Computed values

[ωB97X-D3(BJ)] gaseous AuMe(CO), name: carbonyl(methyl)gold: shortest center-to-ligand Au-C distance = 1.959 angstrom, longest Au–C distance from the central atom to a ligand = 2.050 angstrom, C–Au–C interatomic angle = 180 deg